Relaxed structures from a DFT study of N on Si's site at the C core of the basal 90° Shockley partial in SiC (P63mc)

They can include metastable forms and reference structures, such as a clean host or a free molecule. Learned potentials proposed many of the starting structures, and made any amorphous part.

The defect in the dipole's cell (C448NSi447, charge +1), relaxed in r2SCAN:
896
Lattice="19.5304 -20.1947 -1.4829 17.7455 20.1947 1.5496 0 0 12.3107" pbc="T T T"
C 7.042 -2.936 -0.119
Si 5.372 -2.21 -0.084
C 19.1 -17.969 -0.025
Si 20.892 -17.341 -0.019
C 15.687 -15.425 -0.01
C 20.979 -15.449 0.001
Si 17.459 -14.801 -0.001
Si 22.768 -14.822 0.01
C 17.498 -12.908 0.018
C 22.812 -12.921 0.031
Si 15.734 -12.277 0.017
Si 21.038 -12.285 0.028
C 10.427 -10.413 0.022
C 15.735 -10.397 0.033
C 21.051 -10.391 0.044
Si 13.963 -9.781 0.032
Si 19.271 -9.76 0.043
C 8.648 -7.944 0.003
C 13.942 -7.902 0.048
Si 10.421 -7.354 0.037
C 31.815 -5.319 0.03
Si 6.947 -4.832 -0.046
Si 28.18 -4.577 0.038
C 33.74 -2.812 -0.003
C 28.17 -2.603 0.003
Si 31.97 -2.151 -0.019
Si 26.386 -12.321 0.05
C 26.398 -10.403 0.056
Si 24.619 -9.75 0.053
C 19.251 -7.864 0.059
C 24.616 -7.833 0.067
C 29.973 -7.83 0.054
Si 15.698 -7.262 0.057
Si 21.023 -7.231 0.066
Si 26.4 -7.179 0.068
C 10.411 -5.501 0.06
C 15.646 -5.377 0.08
C 20.969 -5.339 0.086
C 26.384 -5.258 0.082
Si 12.137 -4.818 0.077
Si 17.394 -4.729 0.086
Si 22.738 -4.693 0.095
C 12.07 -2.926 0.119
C 17.276 -2.835 0.109
C 22.62 -2.799 0.124
Si 10.303 -2.384 0.13
Si 15.482 -2.222 0.116
Si 20.793 -2.187 0.116
Si 26.225 -2.075 0.133
C 15.235 -0.337 0.136
C 20.571 -0.303 0.135
Si 18.766 0.323 0.122
Si 13.404 0.271 0.177
Si 24.045 0.37 0.194
C 25.839 -0.22 0.301
C 9.773 -0.528 0.371
C 8.151 -0.409 0.971
C 29.622 -0.195 1.305
C 4.454 -2.852 1.449
Si 7.86 -2.332 1.415
C 2.928 -0.311 1.433
Si 4.732 0.326 1.433
Si 31.412 0.385 1.428
Si 18.24 -17.332 1.517
C 23.646 -15.463 1.55
C 18.325 -15.441 1.535
Si 14.83 -14.777 1.532
Si 20.105 -14.81 1.543
Si 7.768 -7.339 1.532
C 7.78 -5.473 1.51
C 31.002 -2.76 1.533
Si 2.718 -2.207 1.46
Si 34.673 -2.185 1.53
Si 29.21 -2.052 1.502
C 34.884 -0.291 1.495
Si 36.685 0.335 1.51
C 4.902 2.203 1.471
C 31.585 2.274 1.502
Si 6.729 2.759 1.484
Si 33.358 2.881 1.517
Si 28.164 3.021 1.527
C 6.808 4.663 1.504
C 28.176 4.87 1.542
Si 29.946 5.451 1.541
Si 10.428 10.433 1.545
C 15.803 12.31 1.532
C 21.106 12.294 1.536
Si 17.587 12.934 1.53
Si 22.877 12.899 1.535
Si 12.242 12.972 1.53
C 17.651 14.828 1.51
C 22.922 14.785 1.512
Si 14.101 15.485 1.506
Si 19.44 15.458 1.505
C 19.565 17.357 1.478
Si 17.816 17.998 1.477
C 14.855 -12.894 1.552
C 20.149 -12.912 1.563
C 25.485 -12.947 1.583
Si 13.089 -12.273 1.552
Si 18.38 -12.283 1.561
Si 23.708 -12.293 1.575
C 13.086 -10.406 1.567
C 18.388 -10.394 1.577
C 23.724 -10.39 1.589
Si 11.313 -9.806 1.564
Si 16.613 -9.766 1.576
Si 21.941 -9.754 1.587
Si 27.29 -9.75 1.598
C 11.303 -7.942 1.572
C 16.589 -7.876 1.593
C 21.928 -7.851 1.603
C 27.296 -7.822 1.604
Si 13.055 -7.299 1.587
Si 18.353 -7.244 1.601
Si 23.707 -7.21 1.609
Si 29.08 -7.173 1.591
C 13.019 -5.422 1.61
C 18.296 -5.355 1.621
C 23.666 -5.311 1.628
C 29.094 -5.238 1.579
Si 9.535 -4.889 1.59
Si 14.754 -4.754 1.621
Si 20.055 -4.714 1.629
Si 30.926 -4.661 1.566
Si 25.446 -4.646 1.632
C 9.533 -3.034 1.647
C 14.646 -2.86 1.649
Si 18.125 -2.202 1.649
C 10.491 2.07 1.643
C 15.93 2.2 1.639
C 21.246 2.231 1.643
C 26.428 2.39 1.639
Si 12.292 2.762 1.637
Si 17.697 2.837 1.633
Si 22.984 2.878 1.644
C 12.226 4.66 1.601
C 17.61 4.726 1.608
C 22.918 4.763 1.61
Si 8.614 5.268 1.563
Si 14.014 5.327 1.599
Si 19.376 5.367 1.605
Si 24.661 5.433 1.596
C 8.632 7.203 1.556
C 13.986 7.234 1.577
C 19.337 7.26 1.582
C 24.641 7.305 1.577
C 29.952 7.321 1.56
Si 12.198 7.855 1.568
Si 17.556 7.881 1.578
Si 22.868 7.898 1.579
Si 28.178 7.922 1.562
C 12.204 9.77 1.55
C 17.551 9.773 1.557
C 22.857 9.773 1.562
Si 15.776 10.407 1.551
Si 21.09 10.403 1.556
Si 26.397 10.384 1.564
C 19.933 -2.821 1.652
C 25.351 -2.746 1.669
Si 12.862 -2.265 1.665
Si 23.487 -2.156 1.668
C 12.531 -0.387 1.732
C 17.91 -0.316 1.66
C 23.216 -0.278 1.719
Si 16.096 0.308 1.667
Si 21.416 0.339 1.678
Si 10.651 0.18 1.842
Si 26.622 0.544 1.883
Si 7.453 0.247 2.751
Si 28.832 0.548 2.808
C 5.604 -0.341 2.918
Si 6.933 -4.838 3.035
C 7.005 -2.959 2.974
Si 5.327 -2.238 2.99
C 32.24 -0.264 2.982
Si 2.065 0.327 2.982
Si 34.037 0.349 3.029
C 7.664 2.123 2.997
C 2.228 2.218 3.003
C 29.006 2.395 3.044
Si 4.03 2.843 3.01
Si 30.765 2.943 3.048
Si 5.919 5.335 3.048
C 14.979 14.841 3.049
C 20.297 14.818 3.048
Si 22.077 15.437 3.042
Si 16.782 15.467 3.045
C 16.902 17.365 3.021
C 19.099 -17.969 3.056
Si 20.891 -17.341 3.062
C 15.687 -15.425 3.068
C 20.979 -15.449 3.081
Si 17.459 -14.802 3.077
Si 22.768 -14.819 3.091
C 17.498 -12.908 3.096
C 22.812 -12.918 3.111
Si 15.734 -12.277 3.094
Si 21.038 -12.284 3.106
Si 26.386 -12.314 3.13
C 10.426 -10.413 3.099
C 15.735 -10.397 3.111
C 21.051 -10.39 3.122
C 26.397 -10.399 3.134
Si 13.963 -9.78 3.108
Si 19.271 -9.76 3.12
Si 24.618 -9.748 3.132
C 8.647 -7.942 3.077
C 13.942 -7.901 3.123
C 19.251 -7.864 3.137
C 24.616 -7.832 3.145
C 29.973 -7.828 3.131
Si 10.419 -7.349 3.105
Si 15.698 -7.261 3.133
Si 21.023 -7.231 3.144
Si 26.4 -7.179 3.146
C 10.409 -5.492 3.123
C 31.815 -5.319 3.108
Si 28.181 -4.577 3.116
C 33.741 -2.812 3.076
C 28.171 -2.603 3.081
Si 31.97 -2.151 3.059
C 34.204 2.239 3.055
Si 9.531 2.695 3.139
C 9.521 4.621 3.12
C 14.929 4.707 3.143
C 20.272 4.739 3.149
C 25.542 4.834 3.136
C 30.81 4.816 3.075
Si 11.315 5.293 3.131
Si 16.706 5.353 3.141
Si 22.028 5.384 3.144
Si 27.298 5.467 3.091
C 11.307 7.214 3.111
C 16.668 7.252 3.119
C 21.994 7.271 3.121
C 27.292 7.329 3.1
Si 9.527 7.86 3.095
Si 14.882 7.871 3.113
Si 20.218 7.887 3.118
Si 25.518 7.916 3.112
C 9.535 9.782 3.084
C 14.881 9.771 3.093
C 20.208 9.773 3.098
C 25.51 9.779 3.104
Si 13.104 10.413 3.087
Si 18.439 10.407 3.093
Si 23.738 10.393 3.098
C 13.127 12.326 3.071
C 18.461 12.304 3.072
C 23.742 12.271 3.079
Si 14.921 12.944 3.067
Si 20.237 12.925 3.07
C 15.646 -5.376 3.155
C 20.969 -5.339 3.164
C 26.385 -5.258 3.16
Si 12.141 -4.819 3.151
Si 17.394 -4.728 3.163
Si 22.739 -4.693 3.172
C 12.08 -2.934 3.195
C 17.275 -2.835 3.184
C 22.62 -2.799 3.201
Si 10.321 -2.4 3.219
Si 15.48 -2.221 3.189
Si 20.793 -2.187 3.193
Si 26.225 -2.075 3.211
C 15.238 -0.336 3.21
C 20.572 -0.303 3.211
Si 13.406 0.274 3.247
Si 18.766 0.323 3.197
C 13.235 2.165 3.184
C 18.601 2.216 3.176
C 23.864 2.261 3.189
Si 15.014 2.816 3.173
Si 20.354 2.853 3.176
Si 25.567 2.971 3.175
Si 24.044 0.37 3.272
C 25.839 -0.22 3.378
C 9.876 -0.568 3.497
C 8.305 -0.558 4.136
C 29.622 -0.195 4.383
C 4.438 -2.868 4.535
Si 7.889 -2.387 4.5
Si 2.713 -2.209 4.541
C 2.929 -0.312 4.512
Si 4.747 0.306 4.477
Si 31.412 0.385 4.507
C 4.927 2.194 4.533
Si 6.762 2.785 4.539
C 18.007 19.893 4.534
Si 18.24 -17.332 4.596
C 23.652 -15.467 4.625
C 18.325 -15.441 4.614
Si 14.83 -14.777 4.61
Si 20.105 -14.81 4.622
C 14.855 -12.894 4.63
C 20.149 -12.912 4.641
Si 13.089 -12.272 4.629
Si 18.38 -12.283 4.639
C 13.086 -10.405 4.643
Si 11.312 -9.805 4.639
C 11.301 -7.94 4.644
Si 7.766 -7.345 4.61
C 7.78 -5.485 4.588
Si 30.926 -4.661 4.644
C 31.002 -2.76 4.611
Si 34.673 -2.185 4.609
Si 29.21 -2.052 4.58
C 34.883 -0.292 4.575
Si 36.684 0.334 4.592
C 31.585 2.274 4.58
Si 33.358 2.881 4.595
Si 28.164 3.021 4.604
C 6.813 4.684 4.586
C 28.176 4.87 4.619
Si 8.622 5.29 4.641
Si 29.945 5.451 4.619
C 8.633 7.217 4.635
C 29.951 7.321 4.637
Si 12.202 7.863 4.647
Si 28.177 7.922 4.64
C 12.205 9.775 4.629
C 17.55 9.773 4.635
C 22.856 9.773 4.639
Si 10.428 10.436 4.623
Si 15.776 10.408 4.629
Si 21.089 10.401 4.634
Si 26.396 10.385 4.64
C 15.802 12.31 4.609
C 21.102 12.29 4.613
Si 17.586 12.933 4.607
Si 22.872 12.895 4.613
Si 12.243 12.973 4.608
C 17.649 14.827 4.587
C 22.91 14.776 4.589
Si 14.102 15.485 4.584
Si 19.438 15.456 4.583
C 19.563 17.355 4.555
Si 17.814 17.997 4.556
C 25.485 -12.945 4.664
Si 23.709 -12.292 4.654
C 18.388 -10.394 4.655
C 23.724 -10.389 4.667
Si 16.613 -9.766 4.653
Si 21.941 -9.754 4.665
Si 27.29 -9.75 4.677
C 16.589 -7.876 4.67
C 21.928 -7.851 4.681
C 27.296 -7.822 4.682
Si 13.056 -7.301 4.662
Si 18.353 -7.244 4.678
Si 23.707 -7.21 4.687
Si 29.08 -7.173 4.67
C 13.022 -5.426 4.685
C 18.296 -5.356 4.697
C 23.666 -5.311 4.706
C 29.094 -5.238 4.657
Si 9.543 -4.914 4.667
Si 14.756 -4.756 4.697
Si 20.056 -4.714 4.706
Si 25.446 -4.646 4.71
C 9.557 -3.081 4.726
C 14.653 -2.861 4.725
C 19.934 -2.821 4.728
C 25.351 -2.746 4.747
Si 12.873 -2.265 4.74
Si 18.128 -2.202 4.724
Si 23.486 -2.156 4.745
C 17.915 -0.316 4.735
Si 16.104 0.308 4.74
C 10.504 2.085 4.715
C 15.933 2.201 4.715
C 21.245 2.231 4.72
C 26.428 2.39 4.716
Si 12.303 2.771 4.713
Si 17.699 2.838 4.71
Si 22.984 2.878 4.721
C 12.233 4.67 4.677
C 17.611 4.727 4.685
C 22.918 4.763 4.687
Si 14.019 5.332 4.677
Si 19.377 5.367 4.683
Si 24.661 5.433 4.673
C 13.989 7.238 4.655
C 19.337 7.26 4.66
C 24.641 7.305 4.654
Si 17.557 7.881 4.655
Si 22.867 7.898 4.656
C 12.57 -0.381 4.818
C 23.215 -0.278 4.796
Si 21.415 0.339 4.755
Si 10.709 0.19 4.931
Si 26.621 0.544 4.96
Si 7.488 0.22 5.796
Si 28.832 0.548 5.886
C 5.627 -0.353 5.977
C 19.102 -17.969 6.133
Si 20.895 -17.343 6.137
C 15.686 -15.425 6.146
Si 6.936 -4.851 6.114
C 7.016 -2.977 6.056
Si 5.338 -2.249 6.059
Si 31.97 -2.151 6.137
C 32.24 -0.264 6.06
Si 2.075 0.325 6.06
Si 34.038 0.349 6.109
C 7.682 2.11 6.056
C 2.237 2.216 6.079
C 34.203 2.239 6.133
C 29.006 2.395 6.122
Si 4.046 2.834 6.076
Si 30.765 2.943 6.126
Si 5.923 5.339 6.125
C 13.128 12.327 6.15
C 18.459 12.302 6.15
Si 14.921 12.944 6.146
Si 20.235 12.922 6.148
C 14.98 14.841 6.127
C 20.292 14.813 6.127
Si 22.071 15.427 6.122
Si 16.782 15.466 6.123
C 16.902 17.365 6.101
C 20.981 -15.45 6.158
Si 17.459 -14.801 6.154
Si 22.771 -14.824 6.166
C 17.497 -12.908 6.173
C 22.813 -12.921 6.188
Si 15.734 -12.277 6.172
Si 21.039 -12.285 6.184
Si 26.387 -12.319 6.211
C 10.427 -10.413 6.175
C 15.736 -10.398 6.188
C 21.052 -10.391 6.199
C 26.398 -10.402 6.214
Si 13.963 -9.782 6.185
Si 19.271 -9.76 6.198
Si 24.619 -9.749 6.21
C 8.648 -7.946 6.155
C 13.943 -7.904 6.199
C 19.25 -7.864 6.215
C 24.616 -7.833 6.223
C 29.973 -7.829 6.21
Si 10.422 -7.359 6.184
Si 15.699 -7.262 6.21
Si 21.023 -7.231 6.222
Si 26.4 -7.179 6.225
C 10.416 -5.509 6.202
C 15.648 -5.378 6.231
C 20.968 -5.339 6.242
C 26.384 -5.258 6.238
C 31.815 -5.319 6.186
Si 12.146 -4.827 6.226
Si 17.396 -4.729 6.239
Si 28.181 -4.577 6.194
C 33.741 -2.812 6.154
C 28.17 -2.603 6.159
Si 9.544 2.698 6.208
C 9.526 4.625 6.195
C 14.933 4.71 6.222
C 20.272 4.739 6.227
C 25.542 4.834 6.214
C 30.809 4.816 6.152
Si 11.319 5.298 6.207
Si 16.708 5.355 6.219
Si 22.028 5.384 6.222
Si 27.298 5.467 6.169
C 11.309 7.218 6.188
C 16.67 7.253 6.197
C 21.994 7.271 6.199
C 27.292 7.329 6.177
Si 9.529 7.865 6.174
Si 14.884 7.873 6.191
Si 20.218 7.886 6.196
Si 25.518 7.916 6.189
C 9.535 9.785 6.164
C 14.882 9.772 6.172
C 20.207 9.771 6.176
C 25.51 9.779 6.18
Si 13.104 10.415 6.166
Si 18.438 10.405 6.171
Si 23.737 10.391 6.175
C 23.74 12.267 6.156
Si 22.738 -4.693 6.25
C 12.093 -2.94 6.268
C 17.282 -2.836 6.261
C 22.62 -2.799 6.279
Si 10.334 -2.417 6.287
Si 15.491 -2.222 6.263
Si 20.793 -2.187 6.271
Si 26.225 -2.075 6.288
C 15.26 -0.336 6.288
C 20.571 -0.303 6.289
Si 13.444 0.278 6.321
Si 18.765 0.323 6.276
Si 24.044 0.37 6.349
C 13.245 2.169 6.261
C 18.6 2.215 6.254
C 23.863 2.261 6.267
Si 15.02 2.82 6.251
Si 20.354 2.852 6.254
Si 25.567 2.971 6.253
C 25.839 -0.22 6.456
C 9.888 -0.582 6.579
C 8.344 -0.568 7.192
C 29.621 -0.195 7.46
Si 4.771 0.3 7.548
C 4.454 -2.864 7.617
Si 7.906 -2.394 7.57
Si 2.723 -2.209 7.62
C 2.95 -0.314 7.592
Si 31.411 0.385 7.584
C 4.938 2.187 7.606
Si 6.77 2.776 7.602
C 19.563 17.354 7.638
Si 17.815 17.997 7.637
C 18.013 19.893 7.615
Si 18.241 -17.331 7.672
C 23.654 -15.474 7.701
C 18.325 -15.441 7.69
Si 14.83 -14.777 7.688
Si 20.105 -14.81 7.698
C 25.489 -12.963 7.745
C 14.855 -12.894 7.707
C 20.149 -12.913 7.718
Si 13.09 -12.273 7.707
Si 18.38 -12.283 7.716
Si 23.712 -12.3 7.732
C 13.087 -10.406 7.721
C 18.388 -10.394 7.733
C 23.726 -10.394 7.744
Si 11.313 -9.809 7.717
Si 16.613 -9.766 7.731
Si 21.942 -9.756 7.742
C 11.303 -7.946 7.724
C 16.588 -7.876 7.748
Si 7.768 -7.349 7.689
Si 13.058 -7.307 7.739
Si 29.08 -7.173 7.748
C 7.784 -5.489 7.669
C 29.094 -5.238 7.735
Si 9.549 -4.928 7.741
Si 30.926 -4.661 7.722
C 31.001 -2.76 7.689
Si 34.674 -2.185 7.688
Si 29.21 -2.052 7.658
C 34.888 -0.291 7.654
Si 36.691 0.334 7.672
C 31.584 2.274 7.657
Si 33.357 2.882 7.673
Si 28.163 3.021 7.682
C 6.819 4.673 7.661
C 28.176 4.87 7.697
Si 8.626 5.287 7.717
Si 29.945 5.451 7.696
C 8.635 7.214 7.713
C 13.99 7.238 7.733
C 19.337 7.26 7.738
C 24.641 7.305 7.732
C 29.952 7.321 7.715
Si 12.203 7.863 7.725
Si 17.557 7.881 7.734
Si 22.867 7.898 7.734
Si 28.178 7.922 7.717
C 12.205 9.775 7.708
C 17.55 9.773 7.714
C 22.856 9.772 7.717
Si 10.428 10.435 7.702
Si 15.776 10.407 7.708
Si 21.088 10.4 7.712
Si 26.396 10.383 7.718
C 15.802 12.31 7.688
C 21.101 12.289 7.691
Si 17.586 12.933 7.686
Si 22.871 12.891 7.691
Si 12.243 12.973 7.686
C 17.649 14.827 7.666
C 22.911 14.771 7.668
Si 14.102 15.485 7.663
Si 19.439 15.455 7.662
Si 27.29 -9.751 7.755
C 21.929 -7.852 7.758
C 27.296 -7.823 7.76
Si 18.353 -7.244 7.756
Si 23.707 -7.211 7.764
C 13.028 -5.434 7.759
C 18.296 -5.356 7.776
C 23.666 -5.311 7.783
Si 14.761 -4.759 7.773
Si 20.055 -4.714 7.784
Si 25.446 -4.646 7.787
C 9.573 -3.096 7.798
C 14.666 -2.864 7.8
C 19.934 -2.821 7.807
C 25.351 -2.746 7.824
Si 12.892 -2.271 7.808
Si 18.127 -2.203 7.804
Si 23.486 -2.156 7.823
C 17.916 -0.317 7.818
Si 16.105 0.307 7.824
Si 21.415 0.339 7.834
C 10.515 2.083 7.787
C 15.933 2.2 7.797
C 21.245 2.231 7.798
C 26.427 2.39 7.794
Si 12.31 2.775 7.788
Si 17.699 2.838 7.79
Si 22.984 2.878 7.799
C 12.236 4.672 7.754
C 17.611 4.726 7.764
C 22.918 4.763 7.765
Si 14.021 5.333 7.755
Si 19.377 5.367 7.761
Si 24.661 5.433 7.751
C 12.604 -0.383 7.877
C 23.215 -0.278 7.874
Si 10.775 0.194 7.975
Si 26.621 0.545 8.038
Si 7.491 0.258 8.848
Si 28.831 0.548 8.963
C 7.038 -2.959 9.137
Si 5.356 -2.24 9.141
C 5.667 -0.346 9.068
C 32.24 -0.264 9.137
Si 2.098 0.325 9.143
C 7.69 2.107 9.141
Si 4.045 2.83 9.149
C 19.101 -17.968 9.208
Si 20.895 -17.342 9.212
C 20.98 -15.45 9.233
C 15.686 -15.425 9.223
Si 17.459 -14.801 9.231
Si 22.77 -14.825 9.242
Si 15.734 -12.277 9.25
C 8.649 -7.947 9.234
Si 6.949 -4.845 9.195
C 33.74 -2.812 9.231
C 28.17 -2.603 9.236
Si 31.97 -2.151 9.214
Si 34.037 0.349 9.185
C 2.24 2.214 9.154
C 34.204 2.239 9.21
C 29.006 2.395 9.2
Si 30.764 2.943 9.203
C 30.809 4.817 9.23
Si 5.93 5.311 9.21
Si 27.298 5.468 9.247
C 9.535 9.781 9.242
Si 13.104 10.413 9.245
Si 18.438 10.406 9.249
C 13.128 12.326 9.228
C 18.461 12.303 9.228
C 23.74 12.267 9.235
Si 14.921 12.944 9.224
Si 20.237 12.923 9.226
C 14.98 14.841 9.205
C 20.297 14.815 9.205
Si 22.077 15.43 9.2
Si 16.783 15.467 9.202
C 16.904 17.365 9.181
C 17.497 -12.908 9.251
C 22.812 -12.923 9.264
Si 21.038 -12.286 9.261
Si 26.388 -12.323 9.287
C 10.428 -10.413 9.255
C 15.735 -10.397 9.266
C 21.052 -10.392 9.277
C 26.399 -10.405 9.29
Si 13.963 -9.782 9.265
Si 19.272 -9.76 9.276
Si 24.619 -9.751 9.287
C 13.941 -7.902 9.28
C 19.25 -7.864 9.292
C 24.616 -7.834 9.3
C 29.973 -7.83 9.287
Si 10.424 -7.362 9.263
Si 15.698 -7.262 9.29
Si 21.023 -7.232 9.3
Si 26.4 -7.18 9.302
C 10.422 -5.511 9.281
C 15.646 -5.377 9.312
C 20.968 -5.34 9.319
C 26.384 -5.258 9.315
C 31.815 -5.319 9.263
Si 12.16 -4.844 9.303
Si 17.395 -4.73 9.319
Si 22.738 -4.693 9.328
Si 28.18 -4.577 9.271
C 12.132 -2.963 9.34
C 17.278 -2.836 9.342
Si 15.486 -2.224 9.347
Si 20.793 -2.187 9.35
C 13.237 2.164 9.342
C 18.601 2.215 9.333
C 23.863 2.261 9.345
Si 9.548 2.694 9.281
Si 15.017 2.817 9.331
Si 20.354 2.852 9.332
Si 25.567 2.971 9.331
C 9.526 4.617 9.271
C 14.929 4.707 9.301
C 20.272 4.739 9.305
C 25.542 4.834 9.291
Si 11.317 5.293 9.284
Si 16.706 5.353 9.298
Si 22.028 5.384 9.3
C 11.308 7.213 9.265
C 16.668 7.252 9.276
C 21.994 7.271 9.277
C 27.293 7.329 9.255
Si 9.528 7.858 9.254
Si 14.882 7.871 9.27
Si 20.218 7.886 9.274
Si 25.518 7.915 9.267
C 14.881 9.771 9.25
C 20.208 9.772 9.255
C 25.51 9.778 9.259
Si 23.737 10.39 9.254
C 22.62 -2.799 9.357
Si 10.387 -2.486 9.354
Si 26.225 -2.075 9.366
C 15.249 -0.338 9.374
C 20.572 -0.303 9.368
Si 13.427 0.275 9.405
Si 18.766 0.323 9.356
Si 24.044 0.37 9.427
C 9.98 -0.631 9.538
C 25.839 -0.22 9.534
C 8.579 -0.713 9.908
C 29.621 -0.195 10.538
Si 4.823 0.315 10.646
Si 18.241 -17.332 10.748
C 7.79 -5.485 10.747
C 4.466 -2.84 10.698
Si 7.953 -2.379 10.651
Si 2.73 -2.204 10.7
Si 29.21 -2.052 10.735
C 2.983 -0.311 10.686
C 34.885 -0.291 10.728
Si 36.688 0.335 10.744
Si 31.411 0.385 10.661
C 4.923 2.187 10.68
C 31.584 2.274 10.735
Si 6.754 2.697 10.704
C 17.652 14.828 10.744
C 22.919 14.782 10.748
Si 14.101 15.485 10.74
Si 19.442 15.458 10.74
C 19.57 17.358 10.717
Si 17.82 17.998 10.715
C 18.028 19.894 10.696
C 23.65 -15.471 10.778
C 18.325 -15.441 10.768
Si 14.83 -14.777 10.765
Si 20.105 -14.81 10.775
C 25.486 -12.957 10.816
C 14.855 -12.894 10.785
C 20.149 -12.913 10.795
Si 13.089 -12.273 10.785
Si 18.38 -12.283 10.794
Si 23.71 -12.297 10.807
C 13.087 -10.405 10.8
C 18.388 -10.394 10.81
C 23.725 -10.393 10.821
Si 11.312 -9.807 10.798
Si 16.613 -9.766 10.809
Si 21.942 -9.755 10.82
Si 27.29 -9.752 10.831
C 11.302 -7.942 10.807
C 16.588 -7.876 10.826
C 21.928 -7.852 10.836
C 27.296 -7.823 10.837
Si 7.77 -7.347 10.768
Si 13.056 -7.304 10.823
Si 18.353 -7.244 10.834
Si 23.707 -7.211 10.842
Si 29.08 -7.173 10.825
C 13.023 -5.429 10.849
C 29.094 -5.238 10.812
Si 9.557 -4.929 10.825
Si 30.926 -4.661 10.799
C 31.001 -2.76 10.766
Si 34.673 -2.185 10.764
Si 33.357 2.882 10.75
Si 28.163 3.021 10.76
C 6.824 4.623 10.757
C 12.224 4.657 10.833
C 17.61 4.726 10.842
C 22.918 4.763 10.843
C 28.176 4.87 10.775
Si 8.618 5.26 10.799
Si 14.014 5.326 10.834
Si 19.376 5.367 10.839
Si 24.661 5.433 10.829
Si 29.946 5.451 10.774
C 8.632 7.198 10.791
C 13.986 7.233 10.811
C 19.337 7.26 10.816
C 24.641 7.305 10.81
C 29.952 7.321 10.793
Si 12.198 7.855 10.804
Si 17.557 7.881 10.812
Si 22.868 7.898 10.812
Si 28.178 7.922 10.795
C 12.204 9.77 10.787
C 17.551 9.773 10.791
C 22.857 9.772 10.796
Si 10.428 10.433 10.78
Si 15.776 10.407 10.786
Si 21.09 10.402 10.79
Si 26.397 10.382 10.797
C 15.803 12.31 10.766
C 21.104 12.292 10.769
Si 17.587 12.934 10.763
Si 22.875 12.896 10.77
Si 12.243 12.972 10.764
C 18.295 -5.356 10.855
C 23.666 -5.312 10.861
Si 14.757 -4.758 10.856
Si 20.055 -4.714 10.862
Si 25.446 -4.646 10.865
C 9.596 -3.103 10.873
C 14.655 -2.863 10.886
C 19.933 -2.821 10.885
C 25.351 -2.747 10.902
Si 12.875 -2.276 10.901
Si 18.126 -2.202 10.883
Si 23.486 -2.156 10.901
C 17.913 -0.317 10.896
Si 16.1 0.307 10.904
Si 21.416 0.339 10.912
C 10.483 2.053 10.856
C 15.931 2.199 10.875
C 21.245 2.231 10.876
C 26.428 2.39 10.872
Si 12.294 2.759 10.868
Si 17.698 2.837 10.868
Si 22.984 2.878 10.877
C 12.549 -0.392 10.965
C 23.216 -0.278 10.952
Si 10.677 0.176 11.095
Si 26.621 0.545 11.116
Si 28.832 0.548 12.041
C 5.727 -0.255 12.222
C 32.239 -0.264 12.214
Si 2.078 0.329 12.211
C 2.234 2.217 12.231
Si 4.039 2.833 12.233
N 7.259 0.278 12.273
Si 34.037 0.349 12.261
C 7.556 1.903 12.271
C 34.204 2.239 12.287
C 29.006 2.395 12.277
Si 30.765 2.943 12.281
C 30.81 4.817 12.308
Si 5.923 5.321 12.279
Si 27.298 5.467 12.325
C 11.298 7.197 12.343
C 27.293 7.329 12.333
Si 9.525 7.854 12.329
Si 14.881 7.87 12.347
Si 25.518 7.915 12.345
C 9.535 9.778 12.318
C 14.881 9.77 12.327
C 20.209 9.773 12.332
C 25.511 9.779 12.337
Si 13.104 10.413 12.321
Si 18.439 10.407 12.326
Si 23.738 10.391 12.331
C 13.128 12.325 12.305
C 18.463 12.305 12.305
C 23.742 12.269 12.312
Si 14.921 12.944 12.301
Si 20.24 12.927 12.304
C 14.98 14.841 12.282
C 20.302 14.821 12.283
Si 22.083 15.442 12.281
Si 16.782 15.467 12.278
C 16.903 17.365 12.255
C 13.23 2.161 12.418
C 18.601 2.215 12.41
C 23.864 2.261 12.422
Si 9.502 2.597 12.381
Si 15.012 2.814 12.407
Si 20.354 2.853 12.41
Si 25.567 2.971 12.408
C 9.491 4.563 12.351
C 14.927 4.704 12.378
C 20.272 4.739 12.382
C 25.543 4.834 12.369
Si 11.302 5.266 12.364
Si 16.705 5.352 12.375
Si 22.028 5.384 12.378
C 16.667 7.251 12.353
C 21.994 7.272 12.355
Si 20.218 7.887 12.352
C 18.015 19.894 13.764
